DFT results

| Compound | Symmetry | Case | Method | Remark | Result |
|---|---|---|---|---|---|
| a-InZnO (In:Zn = 1:3) | - | O atom (bonded to 2 In and 2 Zn; 3.81 Å from the defect) at an O vacancy holding two H (charge +2; as one H on metal and a hydroxyl; the missing O was bonded to 2 In and 2 Zn; nearest metals Zn at 1.8 Å, Zn at 2.3 Å, In at 2.5 Å, In at 2.6 Å and Zn at 2.8 Å) | LAK on r2SCAN geometries | such values missed their lab check; a learned potential made the glass | C_Q(¹⁷O) 1.85 MHz |
| iridium oxide | P4₂/mnm | point defect Fᵢ, F at its preferred site, with 2 Ir and 6 O in its coordination shell | r²SCAN | rough, from a coarse k-mesh | relaxation volume 2.2 Å³ |
| AlMe3 adsorbed on bare monoclinic HfO2(001) | - | undissociated, 0.95 molecules/nm² | RPBE-D3//r2SCAN+rVV10 | not checked against measurements; the surface is metastable, as it has a lower form; at best metastable, as a reacted form is lower in r2SCAN+rVV10 | adsorption energy relative to ½ Al2Me6 -1.45 eV |
| hydrogenated amorphous silicon, with 10% H (modelled as H12Si108) | - | reaction Si-Si + NH3 → Si-NH2 + H-Si of one molecule with one Si-Si bond, at one 2.49 Å bond picked for a low transition state, with the attacked Si bonded to 4 Si, and the leaving Si to 4 Si at angles of 82°, 111° and 132° to the bond | r2SCAN+rVV10 | a learned potential made the glass; some cells of the glass have a lower form; the highest of 2 saddles | zero-point energy correction to the transition-state energy relative to the free gas and the empty glass -0.10 eV |
| added nitrogen atom in amorphous Ti₃₇Al₂₇C₃₆ | - | averaged over cells | r2SCAN on a learned potential's geometries | a learned potential made the glass | mean hop length along the easiest endless path 1.5 Å |
| a-In–Ga–Zn–O with cation ratio In:Ga:Zn = 4:1:1 | - | O atom (bonded to 2 In, 1 Ga and 1 Zn; 3.15 Å from the defect) at an O vacancy (charge +2; the missing O was bonded to 2 In and 2 Zn; nearest metals In at 2.0 Å, Zn at 2.4 Å, In at 2.7 Å, Zn at 2.8 Å and In at 3.4 Å) | r²SCAN | not checked against measurements; a learned potential made the glass; includes a lasting rearrangement of the glass; without the cell's charged background, about 0.2 eV higher per unit of positive charge; with the core hole its sign may differ | O 1s BE shift (initial state only) vs. mean O BE of the defect-free film 0.33 eV; defect-induced initial-state shift in the O 1s binding energy of the same atom 0.20 eV |
| P42/nmc-phase ZrO₂ (tetragonal) | - | unstrained | r²SCAN | - | smallest of the three pseudocubic lattice parameters 5.092 angstrom; pseudocubic lattice parameter b_pc, with a_pc ≤ b_pc ≤ c_pc 5.093 angstrom; maximum pseudocubic lattice parameter 5.227 angstrom |
| wurtzite Zn0.67Mg0.33O with Se on 8.33% of the anion sites | - | stress-free, one quasi-random Zn32Mg16O44Se4 cell | PBEsol | not checked against measurements | a-axis lattice parameter 3.302 angstrom; c-axis lattice constant 5.281 angstrom |
| Ti(OMe)4 adsorbed on Si(111), with one H on each top Si atom | - | undissociated, 0.87 molecules/nm² | rev-vdW-DF2//r2SCAN+rVV10 | not checked against measurements; counts from the monomer, though the vapour can be largely dimers | electronic adsorption energy ΔE_ads, exothermic negative -0.44 eV |
| clean Cu(111) | - | reaction triazole → C2H2N3* + H* (by C-H scission; triazole = 1,2,4-triazole), at a gas pressure of 10 Pa, in a 0.88 nm² simulation cell | transition-state theory on optB88-vdW//r2SCAN+rVV10 | r2SCAN+rVV10 missed its lab check on sticking probabilities; with estimated vibrations | log10 of the forward rate constant from the adsorbed state (s⁻¹) at 250 °C 1.5 |
| SrPdCd₂ | Cmcm | r2SCAN-relaxed structure, a < c < b | r2SCAN + SOC + Boltzmann transport with a constant mean free path | not checked against measurements | relative resistivity change in a transverse magnetic field (orbital effect, averaged over three axes, B times mean free path of 100 T nm) 3.2 %; relative resistivity change in a transverse magnetic field (orbital effect, averaged over three axes, B times mean free path of 1000 T nm) 75 %; orbital Δρ/ρ (B ∥ I, three-axis average, Bℓ = 100 T nm) 1.1 %; orbital Δρ/ρ (B ∥ I, three-axis average, Bℓ = 1000 T nm) 19 % |
| Si–C bond scission in Si(OH)F₂-CH₃, a molecular model of low-k organosilicate glass, via acidic hydrolysis with H₃O⁺ in water | - | 3 additional explicit water molecules, 1 M etchant, associative mechanism | ωB97M-V/SMD//B3LYP-D4 | this method missed its lab check; in ωB97M-V/SMD it lies below a neighboring minimum, so is no barrier from that side; probably too high, as the hydronium must stay beside the bond | Gibbs free energy difference ΔG at 25 °C of transition state 1 (Si-O formation accompanied by H transfer) with respect to the sum of the isolated reactants 67.4 kJ/mol |
| H interstitial near the amorphous Hf₀.₅Zr₀.₅O₂/amorphous SiO₂ interface | - | z = 4.5 Å into a-Hf₀.₅Zr₀.₅O₂ (z = 0 at interface 1), nearest bonded atoms 1 O at q = +2, 1 Hf and 1 Zr at q = -2 | HSE06 | one site in one model; the H stays a proton, with its electrons on the stack's own atoms; its depth differs with its charge; this method missed its lab check | effective electron correlation energy, U_eff, of the defect in charge state 0 -2.68 eV; effective electron correlation energy, U_eff, of the defect in charge state -1 2.59 eV |
| rutile tin dioxide | P4₂/mnm | point defect Y_{Sn} | HSE06 | - | r_min(Y–O), charge state q = +1 2.09 angstrom; off-centre displacement of the Y atom at charge +1 0.42 angstrom; r_min(Y–O), charge state q = 0 2.12 angstrom; off-centre displacement of the Y atom at charge 0 0.17 angstrom; r_min(Y–O), charge state q = -1 2.18 angstrom; off-centre displacement of the Y atom at charge -1 0.00 angstrom |
| 4H-SiC | P63mc | Ge on Si's site, 4H polytype, hexagonal (h) Si site, neutral, 1e20 defects/cm³, averaged over directions | PBEsol (partly with r2SCAN force constants) + T-matrix and Boltzmann transport | the same calculation in r2SCAN missed its lab check | lattice contribution to the thermal conductivity at 200 K 367 W m-1 K-1; lattice contribution to the thermal conductivity at 400 K 153 W m-1 K-1; lattice contribution to the thermal conductivity at 600 K 102 W m-1 K-1 |
| amorphous phase of InGaZnO₄ (270 K/ps quench) | - | O atom (bonded to 2 In and 1 Ga at 1.91 to 2.10 Å), melt-quench model no. 4, without defects | r²SCAN | such values missed their lab check; a learned potential made the glass | C_Q(¹⁷O) 4.90 MHz; electric field gradient asymmetry parameter 0.48 |
| hydroxylated alpha-phase Al₂O₃ (0001) with 15.3 × 10¹⁴ bridging OH groups per cm² | - | Al atom (in C2H6Al; bonded to 2 C, and to 2 O of the surface) of the adsorbed product of the step O-SiMe3* + Al2Me6 → O-Al2Me5* + SiMe4 (earlier: SiMe3(NMe2) binds at O-H and loses NMe2 as HNMe2), surface coverage 0.73 nm⁻² | r2SCAN ΔSCF on r2SCAN+rVV10 geometries | not checked against measurements; the product may have lower forms | core-level Al 2p3/2 binding-energy shift (relative to Al bonded to 4 C in gaseous Al2Me6) -1.57 eV; initial-state part of the Al 2p3/2 shift (relative to Al bonded to 4 C in gaseous Al2Me6) -0.87 eV; final-state (screening) part of the Al 2p3/2 shift (relative to Al bonded to 4 C in gaseous Al2Me6) -0.70 eV |
| the gas-phase dissociative ionization e⁻ + NiCl → Ni + Cl⁺ + 2 e⁻ | - | - | B2GP-PLYP-D3(BJ)//ωB97X-D3(BJ) | not checked against measurements; the double hybrid and the other functionals disagree; spin-contaminated; an electronic state is unsure | 0 K thermochemical limit for the reaction 15.71 eV |
| a-In–Ga–Zn–O with cation ratio In:Ga:Zn = 1:4:1 | - | Zn atom (bonded to 4 O at 1.99 to 2.03 Å), melt-quench model no. 2, without defects | r²SCAN | such values missed their lab check; a learned potential made the glass | electric quadrupole interaction constant C_Q(⁶⁷Zn) 17.6 MHz; electric field gradient asymmetry parameter 0.56 |
| gas-phase reaction SbMe3 + HF → SbMe2F + CH4 | - | - | PBE0-D3(BJ) | not checked against measurements; the barrier from the reactants' complex may be much higher | single-step enthalpy of the transition state relative to separated reactants at 298 K 118.3 kJ/mol; ΔS^‡ of the elementary step at 298 K and 1 bar, vs. separated reactants -135 J/(mol K) |
| pristine (100) surface of TiN | - | HfCl4 adsorbed on a full inhibitor layer of 3-hexyne (bound by hexyne → C6H9* + ½ H2; 2.8 per nm²), less one molecule per cell,, surface cell area 1.78 nm² | optB88-vdW//r2SCAN+rVV10 | not checked against measurements; its electronic state is in doubt | molecular adsorption energy (negative if bound) -1.84 eV |
| K–Br pair (neutral atoms, isolated) | - | stationary K atom bombarded by Br at the stated lab energy, classical treatment, repulsive wall only, lowest state found | scalar-relativistic r2SCAN | not checked against measurements | nuclear stopping cross-section S_n(E) at E = 304 eV 568 eV Å²; nuclear stopping cross-section S_n(E) at E = 913 eV 983 eV Å²; nuclear stopping cross-section S_n(E) at E = 3044 eV 1570 eV Å²; nuclear stopping cross-section S_n(E) at E = 9131 eV 2280 eV Å² |
| gaseous SiCl3(NH2) | - | name: aminotrichlorosilane | binary-encounter-Bethe (BEB) theory on Hartree-Fock orbitals with an ωB97M-V threshold | not checked against measurements | peak value of the total electron ionisation cross-section Q_ion 13.8 Å²; electron energy at the peak of the ionisation cross section 73 eV |
| Ti₂CN | I4₁/amd | diffusion of interstitial Si, ordered alloy | r²SCAN | - | Q_B(Si, TS) from Bader charge analysis 2.53 e; local magnetic moment on Si in the transition state 0.0 μ_B; saddle-point relaxation volume 19.3 Å³; shortest Si–N separation in the transition-state geometry 1.69 angstrom; shortest Si–C separation in the transition-state geometry 1.77 angstrom; shortest Si–Ti separation in the transition-state geometry 2.10 angstrom |
| clean GaN(000-1)-2×2 with Ga adatoms | - | reaction InCH3(g) → InCH3* (adsorption of a growth species), 1.05 nm² cell | r2SCAN+rVV10 | not checked against measurements; a bond of the slab itself opens | E_ads (negative for exothermic adsorption) -2.99 eV |
| amorphous In-Ga-Zn oxide (In:Ga:Zn = 3:1:1) | - | O atom (of a hydroxyl; neighbours In at 2.12 Å (which has 5 O), In at 2.31 Å (6 O); H at 0.979 Å; 0.98 Å from the defect) at interstitial H (charge +1; as a hydroxyl; nearest metals In at 2.5 Å, Ga at 2.6 Å, In at 2.7 Å, In at 2.7 Å and In at 2.8 Å) | r2SCAN ΔSCF | a learned potential made the glass; without the cell's charged background, about 0.2 eV higher per unit of positive charge | O 1s BE shift vs. mean O BE of the defect-free film 1.42 eV |
| CHCCC* fragmentation step giving CCC* + CH* on a θ-CuAl₂(001) slab terminated by Al | - | - | rev-vdW-DF2 | the surface itself rearranges | C–C distance at the transition state (breaking bond) 2.11 angstrom; abs(ν_imag) at the TS, rigid slab 425 cm⁻¹; net QTAIM charge on the adsorbate in the transition state -4.13 e; zero-point energy correction to the forward activation energy -0.09 eV |
| Cu₂O(100) with bridging OH at an areal density of 5.6/nm², standing in for copper's native oxide | - | bis(ethylcyclopentadienyl)ruthenium adsorbed on a full inhibitor layer of aniline (bound by aniline + OH* → C6H6N* + H2O; 4.2 per nm²), surface cell area 1.43 nm² | transition-state theory on rev-vdW-DF2//r2SCAN+rVV10 | not checked against measurements; with estimated vibrations | decadic logarithm of the molecular desorption rate constant in s⁻¹ at 150 °C 12.3 |
| P21/c monoclinic phase of Hf₀.₅Zr₀.₅O₂ with Lu dopants at 18.8% of cation sites and charge-neutralizing O vacancies at 4.69% of sites | - | fully relaxed, single Hf₁₃Zr₁₃Lu₆O₆₁ SQS | LDA | not checked against measurements | average high-frequency dielectric constant ε_∞ 4.91 |
| NH on Se's site in free-standing monolayer 2H-WSe2 | - | - | r2SCAN+rVV10 | - | most stable charge state for E_F at midgap 0.00 e |
| C at the Mo/SiO₂ coincidence phase boundary, (110) plane of Mo against the O-terminated (0001) plane of α-quartz SiO₂ | - | ground-state interstitial site, one solute per 1.19 nm² of interface, 17:6 surface-cell match, rotation angle 4.7°, SiO₂ under -0.9% and -4.3% in-plane strain | r²SCAN | not checked against measurements; an idealized interface, with no sites tried inside the SiO2; the partner has distorted | energy change on moving the solute from an interstitial site in bulk Mo to the segregation site -1.31 eV |
| splitting of surface-bound PF into surface-bound F and P atoms on (101̄1)-oriented, Si-terminated hexagonal MoSi₂ | - | - | optB88-vdW//rev-vdW-DF2 | the same calculation in rev-vdW-DF2 missed its lab check | activation energy from the adsorbed reactant 0.32 eV |